Computed values

Zn2SiO4-III (Pnma), +1.5% shear strain between [001] and [010]
functional: HSE06
calculated band gap: 4.66 eV
measured: unstrained Zn2SiO4 (willemite, R-3): band gap 5.4 eV

Cs2NaIrF6 (Fm-3m)
functional: WC
calculated band gap: 2.11 eV

VIn₂AsO₈ (Amm2, orthorhombic)
functional: TM
calculated band gap: 2.39 eV

CdIn2Te2Se2 (C2)
functional: r²SCANh
calculated band gap: 1.65 eV

Sn₃STe₅ (P3m1, trigonal)
functional: HISS
calculated band gap: 0.00 eV

HgAsP (R3m, rhombohedral)
functional: LDA+SOC
calculated band gap: 0.00 eV

SnGeSSe (R3m, rhombohedral), +4.5% biaxial strain in the (0001) plane, other dimensions held
functional: MS0
calculated band gap: 0.50 eV

face-centered cubic palladium, -1.5% biaxial strain in the (111) plane
functional: HISS
calculated band gap: 0.00 eV
measured: unstrained Pd (Fm-3m): band gap 0 eV (a metal, no gap)

rubidium beryllium oxide (Rb₂BeO₂) (I4/mmm, tetragonal)
functional: HSEsol
calculated band gap: 4.09 eV

Sr₅Ga intermetallic (P4/mmm, tetragonal), on the lattice of Ca5Ga
functional: HISS
calculated band gap: 0.00 eV

Ta₄CP₂N (P3̄m1, trigonal), on the lattice of V4CP2N
functional: vdW-DF3-opt2
calculated band gap: 0.00 eV

Ir₃Zn intermetallic (P4/mmm, tetragonal)
functional: r2SCAN
calculated band gap: 0.00 eV

zinc tungsten sulfide (ZnWS₄) (P2/c, monoclinic)
functional: optB88-vdW
calculated band gap: 0.00 eV

magnesium cadmium mercury telluride (Mg₂CdHgTe₄) (I4̄, tetragonal)
functional: r2SCAN
calculated band gap: 1.60 eV

magnesium tin telluride (Mg₄SnTe₅) (Immm, orthorhombic)
functional: LDA
calculated band gap: 0.00 eV

cesium strontium manganese bromide (Cs₂SrMnBr₆) (Fm3̄m, cubic)
functional: PBEsol
calculated band gap: 2.08 eV